Q: What does r2SCAN+rVV10 with HSE06 band edges give for MgS(100)/AlP(100)?
A: The valence band lineup (MgS measured from AlP) is -1.31 eV and the conduction band lineup (MgS measured from AlP) is 0.26 eV.